Formula & Space group & System & Functional & Remark & Result \\
\hline
Y6RuRh5 & Cmmm & (010) surface, 14.3 Å film & SOGGA & - & calculated bandgap 0.00 eV \\
Heusler MnPd$_2$Sn & - & Pb on the Sn site, 1 out of 8 & DFT (PBEsol) & - & mean density of states in a window of roughly ±0.4 eV centred on E$_F$ 0.479 states/eV per atom; degree of spin polarisation around E$_F$ -20.73 %; total magnetization of the cell 33.01 μB; largest on-site spin moment 3.968 μB \\
AuBBa$_2$Pd$_6$ & #166 & neutral B vacancy, supercell of 40 atoms & mBEEF & - & mean density of states in a window of roughly ±0.4 eV centred on E$_F$ 0.384 states/eV per atom \\
(100) AgCu$_2$Mg surface & #119 & 3.8 Å thin film & DFT-LDA & doubtful: it includes the strain energy of another functional's geometry & γ$_{surf}$ 1.32 J/m^2 \\
Sr2AgSbO6 & I4/m & - & TM & - & ΔE$_f$ -1.89 eV atom⁻¹ \\
Mg4Cd3Hg3S2Se8 & Pm & - & PET-MAD-S 1.6 (machine-learned potential) & - & V/N 27.3 Å³/atom \\
As$_6$BGaIn$_4$ & #1 & neutral As vacancy (site 5 of 6), relative to the pure elements, supercell of 36 atoms & DFT (PBEsol) & - & formation energy 1.37 eV \\
Cd$_3$HgSe$_2$Te$_2$ & #38 & neutral Se vacancy (next to 2 Cd and 2 Hg), relative to the pure elements, supercell of 32 atoms & DFT (PBEsol) & - & formation energy 1.82 eV \\